Task: estimate the r2SCAN meta-GGA result for RuIr<sub>3</sub>O<sub>8</sub> [#71] (under biaxial strain of -1% in the (100) plane).
Answer: a-axis lattice constant 6.365 angstrom, lattice parameter b 6.299 angstrom, c lattice constant 6.303 angstrom, mass density 10.59 g cm⁻³, average nearest-neighbour interatomic distance 1.948 angstrom and minimum first-shell coordination distance d<sub>min</sub> of Ir 1.949 angstrom

Task: estimate the HSE06 hybrid DFT result for MnFe<sub>2</sub>Al<sub>4</sub> [#166].
Answer: near-Fermi-level density of states (DOS, window half-width ≈ 0.2 eV) 0.213 states/eV per atom, spin polarization near the Fermi level -4.55 % and max. atomic spin moment m<sub>s</sub> 3.559 μB

Q: What does PET-OMat-S (machine-learned potential) give for MnFe2Pt2Ni5 [P4mm] (-1.2% uniaxial strain along [001])?
A: The volume per atom is 12.3 Å³ per atom.

Q: What does EAM (force field) give for Co<sub>4</sub>Pd<sub>3</sub>Ni<sub>2</sub> [#12]?
A: The compression modulus is 170 GPa.

Task: estimate the vdW-DF-cx result for Sc<sub>4</sub>Ir<sub>3</sub>RhPt<sub>4</sub>Zn<sub>4</sub> [#215].
Answer: computed electronic band gap 0.00 eV

Task: estimate the r²SCAN+D3(BJ) result for CH<sub>3</sub>SnNO [#62].
Answer: direction-averaged hole mass m<sub>h</sub> (harmonic mean) 3.838 mₑ

Q: What does r2SCAN meta-GGA give for W<sub>2</sub>Mo<sub>2</sub>CrC<sub>5</sub> [#38] (under biaxial strain of -3% in the (001) plane)?
A: The a-axis lattice constant is 2.715 angstrom, the lattice parameter b is 2.797 angstrom, the c lattice constant is 25.30 angstrom, the mass density is 11.60 g cm⁻³, the average nearest-neighbour interatomic distance is 2.122 angstrom and the minimum first-shell coordination distance d<sub>min</sub> of C is 2.067 angstrom.

Task: estimate the r2SCAN meta-GGA result for ordered Ba<sub>0.75</sub>Ca<sub>0.25</sub>Se [#123].
Answer: Debye characteristic temperature from elastic data 232.9 K

Q: What does DFT (PBEsol) give for TiTa<sub>2</sub>W<sub>5</sub> [#6]?
A: The volume per atom is 16.0 Å³ per atom.

Q: What does TASK give for Ge<sub>2</sub>ZnS<sub>2</sub>Te [#164]?
A: The near-Fermi-level density of states (DOS, window half-width ≈ 0.2 eV) is 0.018 states/eV per atom.

Task: estimate the r²SCAN+D3(BJ) result for InBi<sub>4</sub>Se<sub>7</sub> [#164] (under biaxial strain of +2% in the (0001) plane, other dimensions fixed) (remark: doubtful: the average over energy may be far from the value at the Fermi level itself, and can even change the other way).
Answer: near-Fermi-level density of states (DOS, window half-width ≈ 0.4 eV) 0.241 states/eV per atom

Task: estimate the MACE-MPA-0 (machine-learned potential) result for GdOH [#166].
Answer: elastic modulus C<sub>44</sub> 59.95 GPa, ν<sub>H</sub> 0.283, polycrystalline P-wave velocity 5.066 km/s, shear sound speed (polycrystalline) 2.788 km/s and Debye characteristic temperature from elastic data 390.1 K

Q: What does HSE06 hybrid DFT give for Ca<sub>3</sub>FeNb<sub>2</sub>O<sub>9</sub> [#164] (pressure: 12 GPa) (remark: doubtful: a missing or small moment may come from starting with too little spin, or none)?
A: The computed electronic band gap is 2.02 eV.

Q: What does r2SCAN meta-GGA give for V<sub>2</sub>Co<sub>3</sub> [#63]?
A: The volume per atom is 11.2 Å³ per atom.

Task: estimate the r²SCAN+D3(BJ) result for XeF<sub>2</sub> (xenon(II) fluoride) [#139] (+1.5% [001] uniaxial strain).
Answer: direction-averaged hole mass m<sub>h</sub> (harmonic mean) 1.531 mₑ

Q: What does PBE0 give for Na2NiCrF7 [Imma]?
A: The magnetic moment per atom is 0.45 Bohr magnetons per atom.